First-principles data

crystal  space group  system  functional  remark  isotropic component of the tin-119 hyperfine tensor [MHz]  A_dip(¹¹⁹Sn) (A∥ = A_iso + 2A_dip) [MHz]
rutile SnO2  P42/mnm  Ru on Sn's site, charge 0, spin 1, about D2h symmetry, nucleus: Sn with 6 O at 2.06 to 2.07 Å, 3.19 Å from the atom with the most spin, mean of 2 alike  DD-PBE0 on HSE06 geometries  the isotropic part lacks core polarization  62.8  0.97